First-principles data

CaNbO3 (Pm-3m, No. 221), constrained to the CaVO3 lattice | HSE06 | near-Fermi-level density of states (DOS, window half-width ≈ 0.2 eV) 0.163 states/eV per atom
VIr5 (Cmmm) | OFR2 | near-Fermi-level density of states (DOS, window half-width ≈ 0.2 eV) 0.638 states/eV per atom
V3GeSi5 (I4mm, No. 107), constrained to the W3GeSi5 lattice | r2SCAN+rVV10 | near-Fermi-level density of states (DOS, window half-width ≈ 0.2 eV) 0.414 states/eV per atom
TiIr2B4 (Immm, No. 71) | revTPSS | near-Fermi-level density of states (DOS, window half-width ≈ 0.2 eV) 0.296 states/eV per atom
V3WCo2Ge3 (Amm2, No. 38) | HSE06 | near-Fermi-level density of states (DOS, window half-width ≈ 0.2 eV) 0.432 states/eV per atom
Sc3Pd2GaSn3 (P-6), on the lattice of Sc3Pd2Al3Ga | r2SCAN+SOC | near-Fermi-level density of states (DOS, window half-width ≈ 0.2 eV) 0.318 states/eV per atom
SrFe2Se4 (I4/m, No. 87), +2.4% equibiaxial strain in (001) | v2-sregTM | near-Fermi-level density of states (DOS, window half-width ≈ 0.2 eV) 0.816 states/eV per atom | spin polarisation near the Fermi level 24.68 % | largest local spin magnetic moment μ_spin 2.058 μ_B
FeCr2Te4 (C2/m) | rMS-RPBEl | near-Fermi-level density of states (DOS, window half-width ≈ 0.2 eV) 0.327 states/eV per atom | spin polarisation near the Fermi level 25.64 % | largest local spin magnetic moment μ_spin 3.175 μ_B
MoTiSe4 (C2/m, No. 12), constrained to the HfTiSe4 lattice | SCAN+rVV10 | near-Fermi-level density of states (DOS, window half-width ≈ 0.2 eV) 0.325 states/eV per atom | spin polarisation near the Fermi level 90.89 % | largest local spin magnetic moment μ_spin 1.875 μ_B
TlRhSe2 (R-3m, No. 166), constrained to the KRhSe2 lattice | TASK | near-Fermi-level density of states (DOS, window half-width ≈ 0.2 eV) 0.203 states/eV per atom | mean magnitude of the group velocity on the Fermi surface 3.001 10⁵ m/s
AlB2-type ScB2 | LDA | near-Fermi-level density of states (DOS, window half-width ≈ 0.2 eV) 0.305 states/eV per atom | mean magnitude of the group velocity on the Fermi surface 6.045 10⁵ m/s
V3Cr3Ge2 (R32, No. 155), +1.6% biaxial strain parallel to (0001), zero out-of-plane strain | PBEsol | near-Fermi-level density of states (DOS, window half-width ≈ 0.2 eV) 0.511 states/eV per atom | ΔE vs. the undeformed cell 10.06 meV atom⁻¹ | mean in-plane stress (negative in compression) 7.938 GPa